{"compound": "InGaZnO4 quenched into the amorphous state at 270 K ps⁻¹", "system": "H atom (neighbours Ga at 1.58 Å (which has 3 O); nearest O at 2.78 and 2.79 Å) at an O vacancy holding one H (charge +1; as H on metal; the missing O was bonded to 2 In and 1 Ga; nearest metals Ga at 1.9 Å, In at 2.1 Å, In at 2.5 Å, Ga at 3.5 Å and In at 3.5 Å)", "method": "LAK on r²SCAN geometries", "remark": "such values missed their lab check, which had only other elements; a learned potential made the glass", "²H NMR quadrupolar coupling parameter C_Q [MHz]": 0.075, "quadrupolar asymmetry parameter ηQ": 0.07}